DFT results

At the r²SCAN level, orthorhombic Cs2LiAsO4 (space group Cmc21) shows an Eg (r2SCAN, no SOC) of 4.78 eV. According to r²SCAN, monoclinic CaRh3 (space group C2/m) has a real part ε1 of the complex permittivity for 633 nm light of -14 and an imaginary part of the relative permittivity at 633 nm of 26.